Calculated properties

PBEsol on rescaled r2SCAN geometries gives mode I cleavage on (100) in BN in F-43m, cubic (interlayer spacing 0.90 Å at the cut, B termination on one face and N on the other) (remark: not checked against measurements) a rigid-block cohesive strength estimated at the separation of maximum traction in r2SCAN of 178.7 GPa.